With RPBE//r2SCAN+rVV10, we obtain for the etch step *Rh + *Cl → RhCl(g) (the Rh is an adatom, and takes Cl from the terrace) on Rh(111) with 1.0 Cl/nm² on the terrace (in-plane supercell area: 0.99 nm2) (remark: not checked against measurements; its electronic state is in doubt; r2SCAN+rVV10's magnetism here may be an artefact; the open-shell product is less sure) a max_(i<j) (Ej − Ei) along the reaction path, including desorption of 3.08 eV.